Calculated properties

crystal & space group & case & theory & remark & result \\
\hline
HfZr3O8 & C2/c & - & GGA-PBEsol & doubtful: it includes the strain energy of another functional's geometry & energy relative to the Amm2 ordering 0.043 meV atom⁻¹ \\
YPtMg & P-62m & - & PET-OMat-S (machine-learned potential) & - & single-crystal elastic constant C44 37.31 GPa; Poisson's ratio ν_H in the Hill approximation 0.345; aggregate compressional wave velocity V_P 3.895 km/s; transverse elastic wave velocity in the polycrystal 1.895 km/s; Debye temperature (elastic) 228.2 K \\
TiTaWSi6 & P2 & [001] axis strained uniaxially by -1.5% & r²SCAN & - & electronic DOS in a window of about ±0.2 eV centered on the Fermi energy 0.309 states/eV per atom; energy difference ΔE with respect to the unstrained lattice 3.776 meV atom⁻¹; axial stress under uniaxial loading (tensile positive) -5.762 GPa \\
Cd3S2Se & P3m1 & - & PET-OMat-S (machine-learned potential) & - & single-crystal elastic constant C44 14.42 GPa; Poisson's ratio ν_H in the Hill approximation 0.348; aggregate compressional wave velocity V_P 3.854 km/s; transverse elastic wave velocity in the polycrystal 1.860 km/s; Debye temperature (elastic) 206.5 K \\